Computed values

We ran HSE06 on r2SCAN geometries on an O atom (bonded to 1 In and 2 Ga; 3.00 Å from the defect) at an O vacancy holding two H (charge +2; as one H on metal and a hydroxyl; the missing O was bonded to 2 In, 1 Ga and 1 Zn; nearest metals Ga at 1.7 Å, Zn at 2.2 Å, In at 2.3 Å, In at 2.3 Å and In at 3.7 Å) in a-InGaZnO4 obtained at a quenching rate of 270 K ps⁻¹ (remark: such values missed their lab check; a learned potential made the glass) and found that its ¹⁷O quadrupole coupling C_Q (eQV_zz/h) is 4.10 MHz. When an O atom (bonded to 1 In, 1 Ga and 1 Zn; 3.47 Å from the defect) at an O vacancy holding two H (charge +2; as one H on metal and a hydroxyl; the missing O was bonded to 3 In; nearest metals In at 1.8 Å, In at 2.3 Å, In at 2.3 Å, In at 3.2 Å and In at 3.6 Å) in amorphous mixed oxide of indium, gallium and zinc in the atomic proportions 10:1:1 is calculated with LAK on r2SCAN geometries (remark: such values missed their lab check; a learned potential made the glass), the ¹⁷O quadrupole coupling C_Q (eQV_zz/h) is 4.85 MHz. We ran r2SCAN with semicore states on an O atom (bonded to 1 Ga and 2 Zn at 1.81 to 2.00 Å) in amorphous mixed oxide of indium, gallium and zinc in the atomic proportions 1:1:2 (defect-free quenched configuration #3) (remark: such values missed their lab check; a learned potential made the glass) and found that its ¹⁷O quadrupole coupling C_Q (eQV_zz/h) is 4.16 MHz. We ran HSE06 on r2SCAN geometries on an O atom (bonded to 2 In, 1 Ga and 1 Zn; to 2 In and 1 Ga without the defect; 2.80 Å from the defect) at interstitial H (charge -1; as H on metal; nearest metals Zn at 1.8 Å, In at 1.8 Å, In at 2.8 Å, Ga at 2.9 Å and In at 3.0 Å) in amorphous mixed oxide of indium, gallium and zinc in the atomic proportions 4:1:1 (remark: such values missed their lab check; a learned potential made the glass; usually not the lowest form at this charge) and found that its ¹⁷O quadrupole coupling C_Q (eQV_zz/h) is -4.05 MHz.